First-principles data

Compound & Symmetry & Theory & ⟨V_Bader⟩(Ra) [Å^3] & ⟨V_Bader⟩(Si) [Å^3] & ⟨V_Bader⟩(P) [Å^3] \\
\hline
RaSi₂P₂ & P4₂mc, #105 & DFT (r2SCAN) & 29.5 & 16.0 & 30.4 \\